DFT results

DFT (LDA) gives ordered PbGe0.4Si0.6 (space group R3m) an energy of formation of 0.33 eV per atom. DFT-HSE06 gives sodium tantalum fluoride (NaTaF6) (space group Fm-3m) an energy of formation of -3.37 eV per atom. DFT-PBEsol gives Mg3Pd4In2 (space group P-3m1) an energy of formation of -0.61 eV per atom. TM gives ordered Rb2Se0.5S2.5 (space group Cm) an energy of formation of -0.93 eV per atom. DFT-HSE06 gives Nb3Mo3SnGe (space group R3) (remark: doubtful: it includes the strain energy of another functional's geometry) an energy of formation of -0.27 eV per atom. DFT-r2SCAN predicts that ordered Hf0.25Zr0.75Pt2 (space group Immm) has an energy of formation of -1.09 eV per atom. SevenNet-l3i5+D3(BJ) (machine-learned potential) predicts that Sn2OFI (space group Cmme) has an energy of formation of -1.51 eV per atom. DFT-PBEsol predicts that Zr4GaN3 (space group Pm-3m) has an energy of formation of -1.13 eV per atom.